Compound	Symmetry	System	Method	Lowest optical phonon frequency at Γ (imaginary shown as negative) [1/cm]
GaBP₂	Ima2	-	PET-MAD-S 1.6 (machine-learned potential)	97.92
Bi₂Mg₂Ca	P3̄m1	-	SevenNet-0 (machine-learned potential)	49.61
MoAl2	P4/mmm	+1.5% biaxial strain in the (001) plane	PET-OMat-S (machine-learned potential)	164.1
CdMgTe2	P3m1	+1.6% biaxial strain in the (0001) plane	PBEsol	31.05